DFT results

At the r2SCAN+rVV10 level, the TiTe2–PtSe2 monolayer interface shows an unrelaxed work of adhesion of 0.292 J/m2, an equilibrium interlayer distance d_eq of 3.354 Å, a contact work function of 5.025 eV and a vacuum level shift on adding the 2D layer of 0.001 eV.
According to r2SCAN+rVV10, the VTe2–PbI2 monolayer interface has an unrelaxed work of adhesion of 0.196 J/m2, an equilibrium interlayer distance d_eq of 3.779 Å, a contact work function of 4.828 eV and a vacuum level shift on adding the 2D layer of -0.073 eV.
According to r2SCAN+rVV10, the Ag(100)–PdS2 monolayer interface has an unrelaxed work of adhesion of 0.810 J/m2, an equilibrium interlayer distance d_eq of 2.39 Å, a contact work function of 4.318 eV and a vacuum level shift on adding the 2D layer of 0.150 eV.
At the r2SCAN+rVV10 level, the Re(0001)–TiS3 monolayer interface (remark: the sheet didn't stay whole) shows an unrelaxed work of adhesion of 3.955 J/m2, an equilibrium interlayer distance d_eq of 2.119 Å, a contact work function of 5.010 eV and a vacuum level shift on adding the 2D layer of -0.140 eV.
At the r2SCAN+rVV10 level, the VSe2–GaTe monolayer interface shows an unrelaxed work of adhesion of 0.255 J/m2, an equilibrium interlayer distance d_eq of 3.577 Å, a contact work function of 5.226 eV and a vacuum level shift on adding the 2D layer of -0.308 eV.
At the r2SCAN+rVV10 level, monolayer WSi2N4 on Cu(110) shows an unrelaxed work of adhesion of 0.516 J/m2, an equilibrium interlayer distance d_eq of 2.609 Å, a contact work function of 4.512 eV and a vacuum level shift on adding the 2D layer of -1.213 eV.
According to r2SCAN+rVV10, the Fe(110)–MoSi2N4 monolayer interface has an unrelaxed work of adhesion of 0.447 J/m2, an equilibrium interlayer distance d_eq of 3.156 Å, a contact work function of 4.808 eV and a vacuum level shift on adding the 2D layer of -0.984 eV.
At the r2SCAN+rVV10 level, the Co(0001)–SnS monolayer interface (remark: the sheet didn't stay whole) shows an unrelaxed work of adhesion of 2.609 J/m2, an equilibrium interlayer distance d_eq of 2.252 Å, a contact work function of 5.065 eV and a vacuum level shift on adding the 2D layer of -0.813 eV.
According to r2SCAN+rVV10, the Pd(100)–GaSe monolayer interface has an unrelaxed work of adhesion of 1.264 J/m2, an equilibrium interlayer distance d_eq of 2.218 Å, a contact work function of 5.195 eV and a vacuum level shift on adding the 2D layer of -0.658 eV.
At the r2SCAN+rVV10 level, the VS2–WS2 monolayer interface shows an unrelaxed work of adhesion of 0.317 J/m2, an equilibrium interlayer distance d_eq of 3.299 Å, a contact work function of 5.634 eV and a vacuum level shift on adding the 2D layer of -0.197 eV.
At the r2SCAN+rVV10 level, the Nb(110)–SnSe2 monolayer interface (remark: the sheet didn't stay whole) shows an unrelaxed work of adhesion of 6.092 J/m2, an equilibrium interlayer distance d_eq of 1.879 Å, a contact work function of 4.625 eV and a vacuum level shift on adding the 2D layer of 1.028 eV.
At the r2SCAN+rVV10 level, the TaN(100)–Bi2Te3 monolayer interface shows an unrelaxed work of adhesion of 1.241 J/m2, an equilibrium interlayer distance d_eq of 2.814 Å, a contact work function of 3.123 eV and a vacuum level shift on adding the 2D layer of 0.997 eV.